{"formula": "4-atom In cluster on α-SiO₂(101) (cristobalite) with a surface F density of 4.9 nm⁻²", "case": "prior to any reaction with the substrate", "xc": "rev-vdW-DF2", "remark": "the same calculation in r2SCAN+rVV10 missed its lab check", "energy of the heaped or upright form less the flat-lying form [eV]": 0.08}
{"formula": "a 5-atom Cu cluster on TiN(111), with a full layer of O in the places of the next N", "case": "unreacted with the surface", "xc": "r²SCAN+rVV10", "remark": "this method missed its lab check; an idealized termination; the flat form isn't level", "energy of the heaped or upright form less the flat-lying form [eV]": -0.31}
{"formula": "Ta 6-mer on clean Si(100) reconstructed p(2×2) with buckled dimers", "case": "prior to any reaction with the substrate", "xc": "HSE06+D3(BJ)//r²SCAN+rVV10", "remark": "the same calculation in r2SCAN+rVV10 missed its lab check; an atom lies within the surface; a larger cell may hold a lower, longer shape; rests on an intact structure that is metastable against reacting with the surface; the flat form isn't level", "energy of the heaped or upright form less the flat-lying form [eV]": 0.49}